a free-standing (100) film of 6 cation layers cut from non-polar orthorhombic (Pbcn) ZrO2, indexed on a 5.0 × 5.6 × 5.2 Å cell, at +1.5% biaxial strain, bare
functional: r2SCAN+rVV10
remark: not checked against measurements; the Pbcn crystal isn't quite a minimum
cation Bader charge averaged over cation layer 1 on both sides (layer 1 = outermost): 2.57 e
cation Bader charge averaged over cation layer 2 on both sides (layer 1 = outermost): 2.69 e
cation Bader charge averaged over cation layer 3 on both sides (layer 1 = outermost): 2.69 e

a free-standing (-101) film of 8 cation layers cut from monoclinic (P21/c) Hf0.5Zr0.5O2, Hf and Zr in alternate planes, with 3 HCl taken up on each face per 35 Å² cell
functional: r2SCAN+rVV10
remark: not checked against measurements
cation Bader charge averaged over cation layer 1 on both sides (layer 1 = outermost): 2.60 e
cation Bader charge averaged over cation layer 2 on both sides (layer 1 = outermost): 2.66 e
cation Bader charge averaged over cation layer 3 on both sides (layer 1 = outermost): 2.66 e
cation Bader charge averaged over cation layer 4 on both sides (layer 1 = outermost): 2.66 e

substrate-free HfO2 film with a thickness of 6 cation layers, cut parallel to the (100) plane of the polar Pca21 crystal, polar axis c, at -3% biaxial strain, bare
functional: r2SCAN+rVV10
remark: not checked against measurements
cation Bader charge averaged over cation layer 1 on both sides (layer 1 = outermost): 2.57 e
cation Bader charge averaged over cation layer 2 on both sides (layer 1 = outermost): 2.64 e
cation Bader charge averaged over cation layer 3 on both sides (layer 1 = outermost): 2.64 e